First-principles data

Compound, Symmetry, Case, Theory, Result
monoclinic PtPd6Au2, #12, "neutral Au-site vacancy (VAu), supercell size: 36 atoms, reference: pure elements", r2SCAN, defect formation enthalpy ΔH_f 1.36 eV
trigonal BaGaGeH(11-20), #156, slab thickness = 4.3 Å, r²SCAN+D3(BJ), ionization potential 3.59 eV